- K2NiCl5 (space group I4mm): SevenNet-l3i5+D3(BJ) (machine-learned potential) single-crystal elastic constant C44 8.89 GPa, polycrystalline Poisson's ratio ν (Hill average) 0.335, longitudinal wave speed c_L in a polycrystal 3.274 km s⁻¹, v_t (polycrystal) 1.631 km s⁻¹, Debye characteristic temperature from elastic data 182.1 K